FePtPaO6 in P-31c
functional: r2SCAN+U
net magnetization: 0.00 μB per atom

TlFeF3 in Cmmm
functional: r2SCAN+U
net magnetization: 0.00 μB per atom

Sr2La2MgRu3O12 in P1
functional: r²SCAN
net magnetization: 0.30 μB per atom

MnTaV2O8 in Cmmm
functional: r2SCAN+U
net magnetization: 0.50 μB per atom

manganese aluminum in I41/amd
functional: r²SCAN
net magnetization: 1.50 μB per atom

Cs3KHg2F9 in P-3m1
functional: r²SCAN
net magnetization: 0.07 μB per atom

Yb2ZnS4 in Pnma
functional: r²SCAN
net magnetization: 0.00 μB per atom

Co2PdPt6 in C2/m
functional: r²SCAN
net magnetization: 0.72 μB per atom

Tl2CeScTe4 in P2/m
functional: r2SCAN+rVV10
net magnetization: 0.00 μB per atom

BaCuMnTe3 in Cmcm
functional: r2SCAN+rVV10
net magnetization: 0.68 μB per atom

CoPdSb2 in P-3m1
functional: r²SCAN
net magnetization: 0.00 μB per atom

YPaV2O8 in I-4m2
functional: r²SCAN
net magnetization: 0.17 μB per atom

Ca2Ni12Cu5 in R-3m
functional: r²SCAN
net magnetization: 0.31 μB per atom

Gd2MgGeO6 in R-3
functional: r²SCAN
net magnetization: 0.00 μB per atom

V12Co3Ni in Pmmm
functional: r²SCAN
net magnetization: 0.00 μB per atom

Hf3Zr3MnTe2 in P-62m
functional: r²SCAN
net magnetization: 0.28 μB per atom